DFT results

| crystal | symmetry | system | method | remark | result |
|---|---|---|---|---|---|
| In2SbP | I-42d, No. 122 | - | r2SCAN + SOC | The undoped crystal's own electrons and holes change the coefficient by 10 μV/K or more up to 10¹⁸ per cm³ at 600 K and up to 10¹⁹ at 900 K, and the second set's often at heavier doping and lower temperature too. Those values, of which some even have their sign reversed, hang on the gap, and on giving electrons and holes the same relaxation time. r2SCAN usually makes a gap too narrow. HSE06 gives these bands a gap of 0.69 eV | σaa/τ at zero doping and T = 300 K 0.00032 ×10¹⁸ per Ω m s; σaa/τ at zero doping and T = 600 K 0.049 ×10¹⁸ per Ω m s; σaa/τ at zero doping and T = 900 K 0.32 ×10¹⁸ per Ω m s; ratio of c-axis electrical conductivity to relaxation time at room temperature without doping 0.00039 ×10¹⁸ per Ω m s; ratio of c-axis electrical conductivity to relaxation time at 600 K without doping 0.055 ×10¹⁸ per Ω m s; ratio of c-axis electrical conductivity to relaxation time at 900 K without doping 0.35 ×10¹⁸ per Ω m s |
| AgCaP | Pnma, No. 62 | - | r2SCAN | - | average self-force constant of Ca 85 N/m; average self-force constant of Ag 50 N/m; average self-force constant of P 99 N/m |
| TaInSr2O6 | C2/m, No. 12 | - | HSE06 | - | high-frequency dielectric constant 3.92; real part of the refractive index 1.98; linear birefringence 0.017; optical reflectivity at photon energies below Eg 0.108; electronic polarizability volume 15.8 Å³ per formula unit |
| ZnPtF6 | P-31c | at 300 K | r2SCAN | - | frequency ω at which the normalized cumulative κL reaches 50% 51 cm^-1; frequency ω at which the normalized cumulative κL reaches 90% 148 cm^-1 |
| Y6MgSi2S14 | P3 | - | r2SCAN | - | V/N 20.8 A^3/atom |
| Nb2Li16ON8 | R-3, No. 148 | - | HSE06 | - | high-frequency dielectric constant 4.34; real part of the refractive index 2.08; linear birefringence 0.016; optical reflectivity at photon energies below Eg 0.123; electronic polarizability volume 32.4 Å³ per formula unit |
| La2O2(CN2) | P-3m1 | electrons | r2SCAN + SOC | - | thermoelectric power at 900 K and a carrier density of 1e+18 cm⁻³ -766 uV/K; thermoelectric power at 900 K and a carrier density of 1e+19 cm⁻³ -568 uV/K; thermoelectric power at 900 K and a carrier density of 1e+20 cm⁻³ -370 uV/K; thermoelectric power at 900 K and a carrier density of 1e+21 cm⁻³ -177 uV/K |
| ZrCu2Te3 | C2/m, No. 12 | - | r2SCAN+rVV10 | - | Cu–Te nearest-neighbor distance 2.58 Å; Zr–Te nearest-neighbor distance 2.76 Å |